DFT results

compound, symmetry, method, remark, "E_mix (ref. Cs2Pb2Cl3IBr2 and Rb2Pb2Cl3IBr2, both Pmm2) [meV per atom]"
CsRbPb2Cl3IBr2, Pmm2, DFT (PBEsol), doubtful: the cell and its end members may not have kept one structure, 1.042